First-principles data

Calculations on NaPdF4 (space group P21/c) with r2SCAN yield a me* (DOS) of 3.4 m₀, a Nc at 300 K of 1.6e+20 per cm³, a CB1–CB2 separation within the CBM spin channel of 1.03 eV, a hole effective mass of 4.4 m₀, a DOS effective mass m*_DOS (holes) of 6.4 m₀ and a valence band effective density of states Nv at 300 K of 4e+20 per cm³.
With r2SCAN, we obtain for KSiF5 (space group Imm2, no. 44) a me* (DOS) of 0.63 m₀, a Nc at 300 K of 1.3e+19 per cm³, an energy offset of the second conduction band from the first of 3.65 eV, a hole effective mass of 17 m₀, a DOS effective mass m*_DOS (holes) of 14 m₀ and a valence band effective density of states Nv at 300 K of 1.3e+21 per cm³.
With r2SCAN+U, we obtain for YCoF7 (space group P21/c, no. 14) a me* (DOS) of 24 m₀, a Nc at 300 K of 2.9e+21 per cm³, a CB1–CB2 separation within the CBM spin channel of 0.00 eV, a hole effective mass of 16 m₀, a DOS effective mass m*_DOS (holes) of 11 m₀ and a valence band effective density of states Nv at 300 K of 9.3e+20 per cm³.
With r2SCAN+rVV10, we obtain for HgCd3Se4 (space group P-43m, no. 215) a me* (DOS) of 0.062 m₀, a Nc at 300 K of 3.9e+17 per cm³, an energy offset of the second conduction band from the first of 2.62 eV, a hole effective mass of 0.72 m₀, a DOS effective mass m*_DOS (holes) of 2.0 m₀ and a valence band effective density of states Nv at 300 K of 6.9e+19 per cm³.
With r2SCAN, we obtain for KBa3RuO6 (space group R-3c, no. 167) a me* (DOS) of 22 m₀, a Nc at 300 K of 2.6e+21 per cm³, a CB1–CB2 separation within the CBM spin channel of 0.00 eV, a hole effective mass of 10 m₀, a DOS effective mass m*_DOS (holes) of 15 m₀ and a valence band effective density of states Nv at 300 K of 1.4e+21 per cm³.
With r2SCAN+rVV10, we obtain for C18H26CuN4O8S2 (space group P-1) a me* (DOS) of 9.7 m₀, a Nc at 300 K of 7.6e+20 per cm³, a CB1–CB2 separation within the CBM spin channel of 2.05 eV, an exchange splitting between the conduction band minima of the two spin channels of 2.07 eV, a hole effective mass of 3.0 m₀ and a DOS effective mass m*_DOS (holes) of 2.7 m₀.
With r2SCAN+U, we obtain for BaNi3FeO8 (space group C2/m, no. 12) a me* (DOS) of 5.1 m₀, a Nc at 300 K of 2.9e+20 per cm³, a CB1–CB2 separation within the CBM spin channel of 0.00 eV, a hole effective mass of 3.2 m₀, a DOS effective mass m*_DOS (holes) of 5.9 m₀ and a valence band effective density of states Nv at 300 K of 3.6e+20 per cm³.
With r2SCAN, we obtain for Na3ScAl2Se6 (space group C2/m, no. 12) a me* (DOS) of 4.2 m₀, a Nc at 300 K of 2.1e+20 per cm³, an energy offset of the second conduction band from the first of 0.19 eV, a hole effective mass of 1.0 m₀, a DOS effective mass m*_DOS (holes) of 2.2 m₀ and a valence band effective density of states Nv at 300 K of 8.5e+19 per cm³.